Computed values

PBEsol+DMFT at 600 K with U = 5 eV and no U on the anions run on Fe9O10 (P-1), u: 5.0, double counting: following, bands: pbesol, kelvin: 600, wavelength: 633 (remark: with a gap that is probably too wide) finished: R(633 nm) from DMFT = 16 %, DMFT absorption coefficient at 633 nm = 2.8 per μm, threshold energy hν for an absorption coefficient of 5 per μm (insulator, DMFT) = 2.5 eV, DMFT solar absorptance of an insulating film 200 nm thick = 30 %
PBEsol+DMFT at 600 K with no U on the anions run on farringtonite-type cobaltous phosphate finished: R(633 nm) from DMFT = 7 %
r²SCAN+DMFT at 600 K with no U on the anions run on Na2Ni3O5 (P-1, no. 2) (remark: as a metal, which may be false) finished: R(633 nm) from DMFT = 22 %, Eg (paramagnetic, DMFT optics) = 0.0 eV